DFT results

r2SCAN run on tetragonal Sr₄TiMo₃O₁₂ (P4/mmm), wavelength: 633, thickness: 10 finished: redness a* = 8, yellowness b* = 86, chroma C* = 87, share of sunlight that a flat surface absorbs = 52 %, transmittance of daylight through a film 10 nm thick = 84 %, width of the hyperbolic range of photon energy = 0.42 eV